Computed values

Q: What does DFT (r2SCAN) give for the (11-20) surface of V2Cu3Sb4 (P63/mmc)?
A: The work function φ is 4.56 eV.

Q: What does DFT (r2SCAN) give for the (101) surface of Hf3Zr2Ni2 (C2/m) (no spin)?
A: The work function φ is 4.14 eV.

Task: estimate the DFT (r2SCAN) result for Ti$_{3}$ON(131) surface (C2/m, #12).
Answer: work function φ 2.93 eV

Q: What does DFT (r2SCAN) give for the (11-21) surface of LaNi4Ga (P-6m2) (no spin)?
A: The work function φ is 3.75 eV.

Q: What does DFT (r2SCAN) give for the (112) surface of Zr2Co2Zn (Immm)?
A: The work function φ is 4.03 eV.

Task: estimate the DFT (r2SCAN) result for Zr$_{2}$MoIn(110) surface (Fm-3m, #225).
Answer: work function φ 4.24 eV

Task: estimate the DFT (r2SCAN) result for Li$_{3}$MoO$_{4}$(023) surface (Pmmn, #59).
Answer: work function φ 2.91 eV

Q: What does DFT (r2SCAN) give for the (21-31) surface of Li6Pd2Si (R-3m)?
A: The work function φ is 3.12 eV.

Q: What does DFT (r2SCAN) give for WRu$_{5}$Si$_{4}$(105) surface (P4/mmm, #123)?
A: The work function φ is 4.95 eV.

Q: What does DFT (r2SCAN) give for MnP-type NiGe(111) surface (spin-restricted)?
A: The work function φ is 4.66 eV.

Q: What does DFT (r2SCAN) give for HoCd$_{4}$(121) surface (Imma, #74)?
A: The work function φ is 3.79 eV.

Q: What does DFT (r2SCAN) give for Ru$_{3}$PdGa$_{4}$(110) surface (P4/mmm, #123)?
A: The work function φ is 4.79 eV.

Task: estimate the r2SCAN+rVV10 result for RuPS(110) surface (P2$_{1}$3, #198).
Answer: work function φ 5.09 eV

Q: What does DFT (r2SCAN) give for ThFeCo$_{4}$(11-21) surface (P-6m2, #187)?
A: The work function φ is 3.82 eV.

Q: What does DFT (r2SCAN) give for Ti$_{4}$ZnGa$_{5}$(100) surface (P4/m, #83)?
A: The work function φ is 4.50 eV.

Task: estimate the DFT (r2SCAN) result for the (11-20) surface of Ni5In (P6/mmm).
Answer: work function φ 4.61 eV

Task: estimate the DFT (r2SCAN) result for Au$_{2}$RhIn(111) surface (P4/mmm, #123).
Answer: work function φ 4.79 eV

Q: What does r2SCAN+rVV10 give for the (20-21) surface of CoAs (P63/mmc)?
A: The work function φ is 4.88 eV.

Task: estimate the DFT (r2SCAN) result for Fe$_{2}$CoSn(110) surface (F-43m, #216).
Answer: work function φ 4.50 eV

Q: What does DFT (r2SCAN) give for the (310) surface of CuCr2S4 (Fd-3m)?
A: The work function φ is 5.75 eV.

Q: What does DFT (r2SCAN) give for MnOs$_{3}$(0001) surface (P6$_{3}$/mmc, #194)?
A: The work function φ is 5.01 eV.

Q: What does DFT (r2SCAN) give for Co$_{2}$Sn(011) surface (Cmcm, #63)?
A: The work function φ is 4.45 eV.

Q: What does DFT (r2SCAN) give for CoInSn(212) surface (Pnma, #62)?
A: The work function φ is 4.24 eV.

Q: What does DFT (r2SCAN) give for AlB2-type ScB$_{2}$(0001) surface?
A: The work function φ is 3.26 eV.
When ScB2 (P6/mmm) is measured, the work function is 2.9 eV (298 K).

Task: estimate the DFT (r2SCAN) result for AuGa(011) surface (Pnma, #62).
Answer: work function φ 4.36 eV

Q: What does DFT (r2SCAN) give for half-Heusler VFeSb(100) surface?
A: The work function φ is 3.59 eV.

Q: What does DFT (r2SCAN) give for V$_{2}$RuB$_{2}$(010) surface (Cmmm, #65)?
A: The work function φ is 3.69 eV.

Q: What does DFT (r2SCAN) give for Nb$_{5}$B$_{6}$(131) surface (Cmmm, #65)?
A: The work function φ is 4.23 eV.

Q: What does DFT (r2SCAN) give for Ti$_{3}$Nb$_{2}$Ge$_{3}$(10-12) surface (P6$_{3}$/mcm, #193)?
A: The work function φ is 4.25 eV.

Task: estimate the DFT (r2SCAN) result for Cu3Au-type ZrIr$_{3}$(221) surface.
Answer: work function φ 4.47 eV

Task: estimate the DFT (r2SCAN) result for Gd$_{2}$Ni$_{2}$Al(001) surface (Immm, #71).
Answer: work function φ 2.32 eV

Q: What does DFT (r2SCAN) give for the (11-2) surface of TaV5C4 (C2/m)?
A: The work function φ is 4.14 eV.